When an ultrathin sheet of PtSSe is calculated with r2SCAN+rVV10, the enthalpy of formation is -0.4 eV/atom. When cubic Pt2Ni in No. 225 is calculated with MACE-MPA-0 (machine-learned potential), the enthalpy of formation is 0.2 eV/atom. We ran DFT-LDA on a sheet of TaSe2 (remark: doubtful: it includes the strain energy of another functional's geometry) and found that its enthalpy of formation is -0.8 eV/atom. We ran AM05 on orthorhombic Ni2PdFe in No. 25 (remark: doubtful: it includes the strain energy of another functional's geometry) and found that its enthalpy of formation is 0.0 eV/atom. We ran DFT (PBE) on trigonal PbP in No. 164 and found that its enthalpy of formation is 0.1 eV/atom. We ran DFT (PBE) on Nb3Ir in Pm-3n and found that its enthalpy of formation is -0.4 eV/atom. When a sheet of MoS2 is calculated with DFT (PBE) (remark: doubtful: it includes the strain energy of another functional's geometry), the enthalpy of formation is -0.9 eV/atom. When PtPdSi2 in Pmc21 is calculated with DFT (PBE), the enthalpy of formation is -0.6 eV/atom. When MoWGe2Si2 in P4mm (2 + 2 superlattice) is calculated with DFT (PBE) (remark: doubtful: it includes the strain energy of another functional's geometry), the enthalpy of formation is -0.2 eV/atom. When SnGeTeSe in Cm (2 + 2 superlattice) is calculated with DFT-LDA, the enthalpy of formation is -0.3 eV/atom. When an ultrathin sheet of SbGaSe2S is calculated with r2SCAN+rVV10 (remark: doubtful: it includes the strain energy of another functional's geometry), the enthalpy of formation is -0.4 eV/atom. We ran DFT (PBE) on hexagonal AlWNbC in No. 186 (remark: doubtful: it includes the strain energy of another functional's geometry) and found that its enthalpy of formation is -0.3 eV/atom. When an ultrathin sheet of WS2 is calculated with LAK (remark: doubtful: it includes the strain energy of another functional's geometry), the enthalpy of formation is -0.8 eV/atom. We ran DFT-LDA on hexagonal WMoTi2Se8 in No. 187 (superlattice with 2/2 periodicity) (remark: doubtful: it includes the strain energy of another functional's geometry) and found that its enthalpy of formation is -0.8 eV/atom. We ran PET-OMat-S (machine-learned potential) on orthorhombic Ga2In4Sb3As3 in No. 31 (superlattice with 2/2 periodicity) and found that its enthalpy of formation is -0.2 eV/atom. When Cs4PdPtC4 in P-3m1 (2 + 2 superlattice) is calculated with DFT-LDA (remark: doubtful: it includes the strain energy of another functional's geometry), the enthalpy of formation is 0.0 eV/atom. When HfTiSe2TeS in P3m1 (2 + 2 superlattice) is calculated with DFT-LDA (remark: doubtful: it includes the strain energy of another functional's geometry), the enthalpy of formation is -1.2 eV/atom. We ran DFT (PBEsol) on monoclinic SnTiHf2C2O2 in No. 6 (superlattice with 2/2 periodicity) and found that its enthalpy of formation is -1.4 eV/atom. We ran DFT (PBE) on CsCaBr3 in P63/mmc and found that its enthalpy of formation is -2.1 eV/atom. We ran DFT (r2SCAN) on Ti2Zr2SiGe in Amm2 (1 + 1 superlattice) and found that its enthalpy of formation is -0.7 eV/atom. When orthorhombic ScLuLa6 in No. 25 (superlattice with 2/2 periodicity) is calculated with DFT (r2SCAN), the enthalpy of formation is 0.0 eV/atom. We ran WC on monoclinic Nb2TaC3 in No. 8 (remark: doubtful: it includes the strain energy of another functional's geometry) and found that its enthalpy of formation is -0.2 eV/atom. We ran DFT-LDA on monoclinic ZrHfS2SeTe in No. 8 (superlattice with 1/1 periodicity) (remark: doubtful: it includes the strain energy of another functional's geometry) and found that its enthalpy of formation is -1.4 eV/atom. We ran PET-MAD-S 1.6 (machine-learned potential) on orthorhombic TiZnCSe in No. 25 and found that its enthalpy of formation is -0.4 eV/atom.